At the LDA level, Mo₂WRh₅ (Amm2, orthorhombic) (remark: doubtful: it includes the strain energy of another functional's geometry) shows a Mo₃Rh₅–W₃Rh₅ mixing energy (Amm2 endmembers as reference) of -5.897 meV per atom.